DFT results

AuCo2Cu3Sn6 in P312, No. 149, +3.6% uniaxial strain along [11-20] by GGA-PBEsol => theoretical E_gap 0.0 eV
Li2TaNbO6 in R3, +0.8% biaxial strain in the (0001) plane by GGA-PBEsol => reciprocal of the direction-averaged inverse hole effective mass 2.117 m0, E_strain 0.690 meV atom⁻¹, average of the two in-plane principal stresses (tension taken as positive) 1.777 GPa
spinel In2ZnO4 in Fd-3m by LDA => theoretical E_gap 1.0 eV
BiGeSb3Te7 in P3m1, No. 156, +3% biaxial strain in the (0001) plane, other dimensions held by rev-vdW-DF2 => mean nearest-neighbor separation 3.086 Å, shortest bond length from Te to its first coordination sphere 3.061 Å, largest Te–ligand distance in the first coordination shell 3.309 Å
GaAl2N3 in C222, at 7.5 GPa by LDA => electron band mass 0.37 m0
GaAlS3 in Cc, +0.75% biaxial strain in the (001) plane by r²SCAN => electron band mass 0.38 m0
KYHf2O6 in Amm2 by LAK => electron band mass 1.16 m0
Al8As3P5 in Pm, No. 6 by GGA-PBEsol (remark: doubtful) => electron band mass 0.34 m0
O10Sn3Ti2 in Cmmm, No. 65 by GGA-PBE (remark: without LO-TO splitting) => highest optical phonon frequency at Γ 729 cm-1
NbO4Ti in I-4m2, No. 119, +0.8% uniaxial strain along [110] by TPSS => net magnetization 0.1 μ_B/atom
ScLaBiFeO6 in R3 by GGA-PBEsol (remark: doubtful) => reciprocal of the direction-averaged inverse hole effective mass 5.411 m0
AlLi2Rh in F-43m, No. 216, +3.6% uniaxial strain along [110] by GGA-PBEsol => theoretical E_gap 0.0 eV